- one Sn atom on free-standing monolayer h-BN with a single B vacancy: r2SCAN+rVV10 (remark: not checked against measurements; the path didn't fully converge; leaving the opening costs more) barrier to pass through the sheet from where it lands 3.82 eV
- one Cu atom on free-standing monolayer 1H-MoS2 with two S vacancies, one in each face and as close as they can be, at 6% biaxial tension: rev-vdW-DF2 on r2SCAN+rVV10 geometries (remark: not checked against measurements; leaving the opening costs more) barrier to pass through the sheet from where it lands 0.23 eV
- one Ti atom on free-standing monolayer h-BN with a four-atom hole (one N and its three neighbours) whose 6 rim atoms each carry one H: HSE06+rVV10 on r2SCAN+rVV10 geometries (remark: not checked against measurements) barrier to pass through the sheet from where it lands 1.18 eV
- single Co atom on suspended h-BN monolayer with a tetravacancy centred on one N whose 6 edge atoms are each terminated by one H: HSE06+rVV10 on r2SCAN+rVV10 geometries (remark: not checked against measurements) barrier to pass through the sheet from where it lands 0.74 eV
- one Mo atom on defect-free freestanding single-layer 1T-TiS₂: r2SCAN+rVV10 (remark: not checked against measurements) barrier to pass through the sheet from where it lands 1.28 eV, barrier to pass through the sheet from its deepest site 1.81 eV
- single Ta atom on free-standing monolayer 1H-WS₂ with a V_WS3 vacancy complex (one W and three neighbouring S, cut from the upper face): r2SCAN+rVV10 (remark: not checked against measurements; leaving the opening costs more) barrier to pass through the sheet from where it lands (from above) 0.03 eV, barrier to pass through the sheet from where it lands (from below) 0.94 eV
- one H atom on free-standing monolayer h-BN with a four-atom hole (one N and its three neighbours) whose 6 rim atoms are replaced by O: HSE06-D3(BJ) on r2SCAN+rVV10 geometries (remark: r2SCAN+rVV10 missed the one such barrier measured; partly strain, at r2SCAN+rVV10's lattice constant) barrier to pass through the sheet from where it lands 0.16 eV, energy relative to the free atom (at the transition state for passing through) 0.13 eV, energy relative to ½ H2 (at the transition state for passing through) 2.39 eV, energy relative to an adatom on the pristine sheet (at the transition state for passing through) 0.16 eV
- single Zr adatom on freestanding graphene with a four-atom hole (one C and its three neighbours) passivated by one H per rim atom (6 rim atoms): RPBE on r2SCAN+rVV10 geometries (remark: not checked against measurements; assumes that the spin changes freely; leaving the opening costs more) barrier to pass through the sheet from where it lands 0.30 eV, barrier to pass through the sheet from its deepest site 0.49 eV
- single Ag atom on free-standing monolayer 1H-WS₂ with a V_WS3 vacancy complex (one W and three neighbouring S, cut from the upper face): rev-vdW-DF2 on r2SCAN+rVV10 geometries (remark: not checked against measurements; leaving the opening costs more) barrier to pass through the sheet from where it lands (from above) 0.44 eV, barrier to pass through the sheet from where it lands (from below) 0.40 eV
- Ag single atom on a free-standing 1H-MoSe₂ monolayer with a single O-for-Se substitution in the top Se layer: rev-vdW-DF2 on r2SCAN+rVV10 geometries (remark: not checked against measurements) barrier to pass through the sheet from where it lands (from above) 4.00 eV, barrier to pass through the sheet from where it lands (from below) 3.93 eV
- single Rh adatom on a free-standing h-BN monolayer containing a divacancy: HSE06+rVV10 on r2SCAN+rVV10 geometries (remark: not checked against measurements; leaving the opening costs more) barrier to pass through the sheet from where it lands 0.66 eV
- one Cu atom on a free-standing graphene monolayer with a divacancy and 4 substitutional N at its rim: r2SCAN+rVV10 (remark: not checked against measurements; the atom falls into the opening, which then holds it; leaving the opening costs more) barrier to pass through the sheet from where it lands 0.00 eV